LaPt2GeSi in P4/nmm, (100) surface plane, 6.5 Å film
functional: PW91
mean density of states in a window of roughly ±0.2 eV centred on EF: 0.638 states/eV per atom

Mn (manganese metal) in Fm-3m, (001) surface plane, 7.0 Å film
functional: DFT-PBEsol
remark: doubtful
mean density of states in a window of roughly ±0.2 eV centred on EF: 1.842 states/eV per atom